DFT results

- rock-salt SiC (Fm-3m): PET-OMAD-S (machine-learned potential) relative total energy (P63mc phase taken as zero) 657.3 meV/atom